Calculated properties

BN in Fmm2, orthorhombic was studied in rVV10, where its energy relative to the P-6m2 structure equals 1.97 meV/atom.